Simulation summary

Sr₈K₂Si₃S₅ (Fmm2, no. 42) was studied in rSCAN (remark: doubtful: the average over energy may be far from the value at the Fermi level itself, and can even change the other way), where its density of states within about 0.4 eV of the Fermi level equals 0.467 states/eV per atom.

SnFe₂SrO₆ (P4/mmm, no. 123) was studied in MACE-MPA-0 (machine-learned potential), where its bulk modulus equals 164 GPa.

CuIn₂O₄ (I4/mmm, no. 139) (same cell size and shape as Y₂CuO₄) was studied in GGA-PBEsol, where its density of states within about 0.2 eV of the Fermi level equals 0.111 states/eV per atom.

Within HSE06@PBE, Mo₄S₅Se₃ (Pm, no. 6) (+1.6% (001) biaxial strain) is found to have a theoretical band gap of 1.08 eV.

Within GGA-PBEsol, TiZrPb₂O₆ (Pmm2, no. 25) ((010) biaxial strain, ε∥ = +1.5%, ε⊥ = 0) is found to have a theoretical band gap of 2.27 eV.

Within r²SCAN, 1T-HfS₂ (-2% (0001) biaxial strain) is found to have a theoretical smallest direct gap of 1.839 eV.

Within GGA-PBE, Ti₃HfSi₄ (P2₁/m, no. 11) (uniaxially strained by -0.75% along [100]) is found to have a density of states within about 0.4 eV of the Fermi level of 0.399 states/eV per atom, an energy relative to the unstrained cell of 0.750 meV/atom and a uniaxial stress, positive in tension of -2.031 GPa.

AlNb₄Te₈ (F4̄3m, no. 216) (+1.5% (111) biaxial strain) was studied in optB88-vdW, where its volume equals 28.2 Å³/atom.

Within GGA-PBEsol, W3Mo5 (Cmm2) is found to have a formation energy of 0.00 eV/atom.

ilmenite NbLiO₃ was studied in GGA-PBE (remark: doubtful), where its mean electron effective mass equals 2.31 m_e.

ZnGa2GeO6 (I4/m) was studied in GGA-PBEsol, where its lattice constant a equals 5.659 Å, its lattice constant c equals 6.782 Å, its density equals 5.711 g/cm³ and its mean distance to the nearest neighbour equals 1.880 Å.

Within TPSS, AlFeBi₂O₆ (R3, no. 146) (remark: not the ground state) is found to have a net magnetic moment of 0.50 μB/atom.

Within WC, Mn₂AgLiO₄ (P2/m, no. 10) (ferromagnetic) is found to have a net magnetic moment of 0.99 μB/atom.

Within GGA-PBEsol, Zr₄CN₃ (Cmmm, no. 65) (uniaxially strained by +2% along [001]) is found to have a density of states within about 0.2 eV of the Fermi level of 0.294 states/eV per atom.

Ti3V2N5 (R-3m) (at 5 GPa) was studied in AM05 (remark: doubtful), where its density of states within about 0.2 eV of the Fermi level equals 0.502 states/eV per atom.

Within GFN1-xTB (tight binding), Mo₂WNbS₈ (P3m1, no. 156) is found to have a bulk modulus of 56 GPa.